We ran HSE12+SOC on ZnCu2Y (100) (space group Pnma, no. 62) (3.4 Å film) and found that its calculated band gap is 0.00 eV.
We ran r2SCAN+SOC on the (11-20) surface of Ti4BiN2S (space group P-6m2) (8.0 Å film) and found that its density of states within about 0.2 eV of the Fermi level is 0.603 states/eV per atom.
We ran r2SCAN+D3(BJ) on an atomically thin sheet of 1T-tantalum carbosulfide (space group P-3m1, no. 164) (3 layers) and found that its calculated band gap is 0.00 eV.
We ran WC on scandium monosilicide (space group Pnma, no. 62) and found that its density of states within about 0.2 eV of the Fermi level is 0.518 states/eV per atom.
We ran r2SCAN on Ag(Cd) (next to 4 S) in ordered Mg0.4Cd0.6S0.8Te0.2 (space group I-4m2, no. 119) (1 in 15) and found that its substitution energy is 2.08 eV.
We ran PET-OMAD-S (machine-learned potential) on Sn2In5 (001) (space group C2/m, no. 12) (22.1 Å film) and found that its surface energy is 0.47 J/m².
When Sn substituting for Ti in TiCr2 (space group Fd-3m) (1 in 8) is calculated with PBEsol, the density of states within about 0.4 eV of the Fermi level is 0.722 states/eV per atom.
We ran PET-OMat-S (machine-learned potential) on CuPdHfSi2 (100) (space group I-4m2, no. 119) (3.8 Å film) and found that its surface energy is 1.70 J/m².